First-principles data

| Compound | Case | Method | Remark | ¹⁷O quadrupolar coupling constant C_Q [MHz] |
|---|---|---|---|---|
| amorphous InGaZnO4 (cooled at 270 K/ps) | O atom (bonded to 1 Ga and 2 Zn; 2.97 Å from the defect) at an O vacancy (charge 0; the missing O was bonded to 2 Ga and 1 Zn; nearest metals Zn at 1.6 Å, Ga at 1.8 Å, Ga at 1.8 Å, Zn at 3.2 Å and In at 3.4 Å) | LAK on r2SCAN geometries | such values missed their lab check; a learned potential made the glass | 4.96 |